Crystal  Symmetry  Method  Result
ScRh2NiB  P4/mmm  PBEsol  density of states within about 0.4 eV of the Fermi energy 0.167 states/eV per atom
M'-gadolinium tantalate  -  HSE06  calculated maximum bandgap in the neighbourhood of the Fermi energy 5.619 eV; calculated HOMO-LUMO gap 5.619 eV; largest single-site spin moment (m_max) 6.843 μ_B